DFT results

Crystal & Space group & Method & Resistivity times mean free path along worst axis [×10⁻¹⁶ Ω m²] \\
\hline
LaMn$_2$Al$_9$ & P6/mmm & r2SCAN & 47.2 \\